First-principles data

Ga₃B₅In₄P₈As₄ in C2, monoclinic; r2SCAN meta-GGA; E_form -0.14 eV per atom
La₂IrIn₈ in P4/mmm, tetragonal, In_La (q = 0), simulation box of 33 atoms; HSE06 hybrid DFT; density of states N(E) averaged over approximately EF ± 0.4 eV 0.353 states/eV per atom